DFT results

When Hf interstitial at the 30° Shockley partial dislocation in Si (silicon) [Fd-3m, No. 227] (Burgers vector 1/6⟨112⟩, line along ⟨110⟩, glide plane (111), core structure: glide set, with its core atoms paired along the line, one defect per 15.4 Å of line) is calculated with r2SCAN meta-GGA (remark: this method missed its lab check), the binding energy to the dislocation (positive = attractive) at a Fermi level 0.14 eV above the VBM is 0.61 eV and the binding energy to the dislocation (positive = attractive) at a Fermi level 0.73 eV above the VBM is 0.80 eV. When Zr migration by the vacancy mechanism in PtAl2 [Fm-3m] (on Al's site, paired with a vacancy of Al) is calculated with r2SCAN meta-GGA (remark: not checked against measurements), the solute–vacancy binding energy (positive = attractive) is 0.23 eV. When one impact of a neutral 25 eV Cl atom on uncovered Mo(110) substrate (normal impact on a slab at 0 K, aimed 0.1 Å away from the topmost Mo, with a top Mo atom 0.10 Å off the incident axis and another Mo, 2.1 Å deep, 1.47 Å off it, signed depth from the topmost host atom, negative outward) is calculated with r2SCAN molecular dynamics (remark: one trajectory, not a mean), the potential energy gain after 0.7 fs is -2.01 eV, the potential energy gain after 5.9 fs is -3.07 eV, the potential energy gain after 11 fs is -3.60 eV, the potential energy gain after 16.2 fs is 5.56 eV, the potential energy gain after 20.4 fs is 18.48 eV and the potential energy gain after 28.6 fs is -1.56 eV. We ran optB88-vdW//rev-vdW-DF2 on the reaction Ti(C6H6)2(g) + 6 Al(CH3)2Cl(g) + 9/2 H2(g) → Al3Ti(s) + 3 Al(CH3)Cl2(g) + 2 C6H6(g) + 9 CH4(g) (remark: this method missed its lab check, putting depositions too far uphill) and found that its electronic energy of reaction is -6.48 eV, its thermodynamic driving force as ΔG of reaction at 200 °C, each gas at 1 bar is -6.20 eV, its thermodynamic driving force as ΔG of reaction at 300 °C, each gas at 1 bar is -6.30 eV and its thermodynamic driving force as ΔG of reaction at 400 °C, each gas at 1 bar is -6.37 eV.